Calculated properties

[RPBE//rev-vdW-DF2] an adlayer of (CH3)3CN on Mo(110), 1.75 nm² cell (remark: not checked against measurements): mean formation energy per adsorbate (0.6 per nm², against CH4(g), NH3(g) and H2(g)) = 2.53 eV, mean formation energy per adsorbate (1.1 per nm², against CH4(g), NH3(g) and H2(g)) = 2.52 eV, mean formation energy per adsorbate (1.7 per nm², against CH4(g), NH3(g) and H2(g)) = 2.54 eV, mean formation energy per adsorbate (2.3 per nm², against CH4(g), NH3(g) and H2(g)) = 2.55 eV, mean formation energy per adsorbate (2.9 per nm², against CH4(g), NH3(g) and H2(g)) = 2.80 eV, mean formation energy per adsorbate (3.4 per nm², against CH4(g), NH3(g) and H2(g)) = 3.15 eV
[optB88-vdW//rev-vdW-DF2] an adlayer of RuCp on Ru(10-15), 1.35 nm² cell (remark: not checked against measurements; a forced packing, past saturation): mean formation energy per adsorbate (5.2 per nm², against Ru(s), CH4(g) and H2(g)) = 5.44 eV
[optB88-vdW//rev-vdW-DF2] SiCl adsorbed on Pt(111), 1.29 nm² cell: mean formation energy per adsorbate (0.8 per nm², against SiH4(g), HCl(g) and H2(g)) = -3.18 eV, mean formation energy per adsorbate (3.1 per nm², against SiH4(g), HCl(g) and H2(g)) = -3.07 eV, mean formation energy per adsorbate (6.2 per nm², against SiH4(g), HCl(g) and H2(g)) = -2.97 eV, mean formation energy per adsorbate (7.0 per nm², against SiH4(g), HCl(g) and H2(g)) = -2.89 eV
[rev-vdW-DF2] layer of Br adatoms on the (111) surface of Rh, 1.01 nm² cell: mean formation energy per adsorbate (8.9 per nm², against Br2(g)) = -1.60 eV, mean formation energy per adsorbate (10.9 per nm², against Br2(g)) = -1.22 eV, mean formation energy per adsorbate (11.9 per nm², against Br2(g)) = -1.09 eV
[optB88-vdW//rev-vdW-DF2] layer of adsorbed CHC on silicon-terminated CoSi2 (111), 1.12 nm² cell (remark: not checked against measurements): mean formation energy per adsorbate (0.9 per nm², against CH4(g) and H2(g)) = 3.26 eV, mean formation energy per adsorbate (2.7 per nm², against CH4(g) and H2(g)) = 3.27 eV, mean formation energy per adsorbate (3.6 per nm², against CH4(g) and H2(g)) = 3.29 eV, mean formation energy per adsorbate (4.5 per nm², against CH4(g) and H2(g)) = 3.39 eV, mean formation energy per adsorbate (5.4 per nm², against CH4(g) and H2(g)) = 3.50 eV, mean formation energy per adsorbate (6.3 per nm², against CH4(g) and H2(g)) = 3.57 eV
[RPBE//rev-vdW-DF2] N-covered NiSi(111) surface with Ni/Si termination (atomic N adlayer), 1.16 nm² cell (remark: not checked against measurements; the surface itself rearranges; at best metastable in rev-vdW-DF2; lies above a mixture of thinner and denser layers in rev-vdW-DF2; may be far too high, as forms that rebuild the surface were set aside): mean formation energy per adsorbate (13.0 per nm², against N2(g)) = -0.01 eV
[rev-vdW-DF2] HCOO adsorbed on Ni(111), 0.85 nm² cell (remark: not checked against measurements): mean formation energy per adsorbate (8.3 per nm², against H2O(g), CH4(g) and H2(g)) = 1.39 eV, mean formation energy per adsorbate (9.4 per nm², against H2O(g), CH4(g) and H2(g)) = 1.59 eV
[r2SCAN+rVV10//rev-vdW-DF2] SiF(ads) layer on TiSi2(131) (C54 phase, Si/Ti-term., a < b < c), 1.11 nm² cell (remark: not checked against measurements): mean formation energy per adsorbate (3.6 per nm², against HF(g), SiH4(g) and H2(g)) = -1.88 eV, mean formation energy per adsorbate (5.4 per nm², against HF(g), SiH4(g) and H2(g)) = -1.81 eV, mean formation energy per adsorbate (7.2 per nm², against HF(g), SiH4(g) and H2(g)) = -1.68 eV, mean formation energy per adsorbate (9.0 per nm², against HF(g), SiH4(g) and H2(g)) = -1.62 eV, mean formation energy per adsorbate (10.9 per nm², against HF(g), SiH4(g) and H2(g)) = -1.49 eV, mean formation energy per adsorbate (12.7 per nm², against HF(g), SiH4(g) and H2(g)) = -1.38 eV
[RPBE//rev-vdW-DF2] self-adsorbed atomic Cu on Cu(111), 0.9 nm² cell (remark: not checked against measurements; lies above a mixture of thinner and denser layers in rev-vdW-DF2): mean formation energy per adsorbate (20.0 per nm², against Cu(s)) = 0.23 eV
[rev-vdW-DF2] layer of adsorbed SiH on silicon-terminated NiSi2 (111), 1.15 nm² cell (remark: not checked against measurements): mean formation energy per adsorbate (0.9 per nm², against SiH4(g) and H2(g)) = -0.13 eV, mean formation energy per adsorbate (5.2 per nm², against SiH4(g) and H2(g)) = -0.48 eV, mean formation energy per adsorbate (9.5 per nm², against SiH4(g) and H2(g)) = -0.25 eV
[RPBE//rev-vdW-DF2] (110) facet of RhAl, Al/Rh-terminated, with adsorbed C2H5, 1.01 nm² cell (remark: not checked against measurements): mean formation energy per adsorbate (1.0 per nm², against CH4(g) and H2(g)) = 1.94 eV, mean formation energy per adsorbate (3.0 per nm², against CH4(g) and H2(g)) = 1.98 eV, mean formation energy per adsorbate (4.0 per nm², against CH4(g) and H2(g)) = 1.98 eV, mean formation energy per adsorbate (4.9 per nm², against CH4(g) and H2(g)) = 2.09 eV, mean formation energy per adsorbate (5.9 per nm², against CH4(g) and H2(g)) = 2.20 eV, mean formation energy per adsorbate (6.9 per nm², against CH4(g) and H2(g)) = 2.45 eV
[RPBE//rev-vdW-DF2] an adlayer of atomic Si on Si-terminated Mo3Si(110), 1.35 nm² cell (remark: not checked against measurements): mean formation energy per adsorbate (17.7 per nm², against SiH4(g) and H2(g)) = 0.08 eV
[optB88-vdW//rev-vdW-DF2] an adlayer of atomic Cl on Al-terminated Al3Ti(110), 1.4 nm² cell (remark: not checked against measurements): mean formation energy per adsorbate (0.7 per nm², against Cl2(g)) = -2.33 eV, mean formation energy per adsorbate (2.9 per nm², against Cl2(g)) = -2.34 eV, mean formation energy per adsorbate (4.3 per nm², against Cl2(g)) = -2.34 eV
[optB88-vdW//rev-vdW-DF2] an adlayer of N(CH3)2 on N-terminated ε-TaN(10-11), 1.12 nm² cell (remark: not checked against measurements): mean formation energy per adsorbate (0.9 per nm², against CH4(g), NH3(g) and H2(g)) = -0.08 eV, mean formation energy per adsorbate (1.8 per nm², against CH4(g), NH3(g) and H2(g)) = -0.10 eV, mean formation energy per adsorbate (2.7 per nm², against CH4(g), NH3(g) and H2(g)) = -0.09 eV, mean formation energy per adsorbate (3.6 per nm², against CH4(g), NH3(g) and H2(g)) = -0.11 eV, mean formation energy per adsorbate (4.5 per nm², against CH4(g), NH3(g) and H2(g)) = 0.12 eV, mean formation energy per adsorbate (5.4 per nm², against CH4(g), NH3(g) and H2(g)) = 0.49 eV
[RPBE//rev-vdW-DF2] Mo/Si-terminated tetragonal MoSi2(110) surface with an adsorbed CHC layer, 1.25 nm² cell (remark: not checked against measurements): mean formation energy per adsorbate (0.8 per nm², against CH4(g) and H2(g)) = 3.32 eV, mean formation energy per adsorbate (3.2 per nm², against CH4(g) and H2(g)) = 3.59 eV
[RPBE//rev-vdW-DF2] atomic H adsorbed on Si-terminated IrSi(011) (axes b < a < c), 1.57 nm² cell (remark: not checked against measurements; the thin slab's top layer has slid): mean formation energy per adsorbate (15.3 per nm², against H2(g)) = -0.29 eV